NTi2Zn (P6_3/mmc, no. 194), F at the N position (FN), 1 in 8
functional: DFT (r2SCAN)
unit-cell parameter a: 3.003 Å
unit-cell parameter c: 13.39 Å
⟨dNN⟩ (dopant site, 6-fold coordination): 2.211 Å
lattice volume change on a per-atom basis: 0.544 %

Ag2Al4CuIr (11-20) (P3m1, no. 156), 6.3 Å film
functional: r²SCAN+SOC
remark: doubtful: the cells may differ in a second way, such as a distortion that only some of them made, so their differences needn't come from the stated change
work function Φ: 4.64 eV

MoS3SeV (Cm, no. 8)
functional: r²SCAN+D3(BJ)+SOC
mean atomic volume: 18.1 Å³ per atom

ordered Co2Si0.75Ge0.25 (Pm, no. 6)
functional: SevenNet-l3i5 (machine-learned potential)
mean atomic volume: 10.9 Å³ per atom

NbOBr2 (niobium oxide dibromide) (C2, no. 5), free-standing 2D crystal, 2 layers
functional: HISS
calculated bandgap: 2.33 eV

B3C5CeU3 (Pmm2, no. 25)
functional: DFT (PBEsol)
DOS near EF (about ±0.4 eV): 0.983 states/eV per atom

CoGa3Hf3 (C2/m, no. 12)
functional: r²SCAN+rVV10
DOS near EF (about ±0.4 eV): 0.612 states/eV per atom

HfMg2Pt3 (10-10) (P-3m1, no. 164), 3.9 Å film
functional: hybrid DFT (HSE06)
remark: doubtful
DOS near EF (about ±0.2 eV): 0.177 states/eV per atom

BaLi2Nb2O7 (I4/mmm, no. 139), neutral Nb-on-Li antisite defect (NbLi), 24-atom cell
functional: DFT (PBEsol)
average outward displacement of the defect's nearest neighbors: -0.102 Å
greatest distance moved by any host atom: 0.271 Å

SnBr2 (P63/m), (10-11) surface, 8.1 Å film
functional: HSE12s
calculated smallest valence-to-conduction band gap at the same k-point: 3.661 eV
lab value: bulk SnBr2 (Pnma): band gap 3.4 eV

SbTeU (P4/nmm, no. 129), neutral Sb-on-Te antisite defect (SbTe), 24-atom cell, from the pure elements
functional: PET-OMat-S (machine-learned potential)
E_form: 0.82 eV

La2PtPd (R-3m)
functional: PET-MAD-S 1.6 (machine-learned potential)
elastic stiffness constant C44: 23.22 GPa
Poisson's ratio νH in the Hill approximation: 0.356
longitudinal sound velocity vl (polycrystalline): 3.215 km s⁻¹
polycrystalline transverse sound velocity: 1.522 km s⁻¹
elastic Debye temperature θD: 169.4 K